Compound  Space group  Functional  Result
Hf2VAu  P4/nmm  r2SCAN  volumetric mass density 13.53 g/cc; E_hull (compound itself excluded from the hull) 28 meV per atom; E_coh per atom 5.52 eV per atom; DOS at the Fermi level 0.61 per eV per atom
CaNi₅N₄  No. 123  r2SCAN  calculated E_gap 0.0 eV